Formula & Space group & Case & Functional & Remark & Result \\
\hline
Ca₂VOF₆ & Cc, #9 & - & PBE+U & - & ΔEf -3.63 eV/atom \\
LaYScAlO₆ & R3, #146 & +0.8% biaxial strain in the (10-10) plane & r2SCAN & doubtful & average electron effective mass 2.24 m0 \\
PdPt₂Ni & Pmmm, #47 & -1.2% uniaxial strain along [010] & LDA & doubtful & volume per atom 13.5 A^3/atom \\
ordered HgSe₀.₅S₀.₅ & P4̄m2, #115 & on the lattice of Cd2SeS & PBEsol & - & Hill shear modulus 11.95 GPa; Young's modulus (Voigt–Reuss–Hill average) 33.74 GPa; elastic constant C11 87.27 GPa; elastic constant C12 43.83 GPa; elastic constant C13 58.55 GPa; elastic constant C33 72.22 GPa \\
PtNiSn₂ & P3̄m1, #164 & - & PBEsol+SOC & - & computed energy band gap 0.00 eV \\
Fe₃NiO₆ & Pc, #7 & - & PBE+U & - & lattice parameter a 5.446 Å; b-axis lattice constant 5.033 Å; cell length c 7.569 Å; angle between the a and c axes of the conventional cell 96.00 ° \\
ZnTe & P6422 & - & PBE & - & relative energy vs. the sphalerite-type polymorph 151.3 meV/atom \\
Hf₂Ge₃O₁₀ & C2/m, #12 & - & MACE-MPA-0 (machine-learned potential) & - & volume per atom 11.1 A^3/atom \\